Computed values

1. WMo₂ (Fmmm, orthorhombic), (100) plane strained biaxially by -1%: PBE cell parameter a 3.193 Å, length of lattice vector b 4.437 Å, unit-cell parameter c 13.33 Å, density 13.22 g cm⁻³, mean nearest-neighbour (NN) spacing 2.731 Å, smallest first-neighbour distance of molybdenum 2.729 Å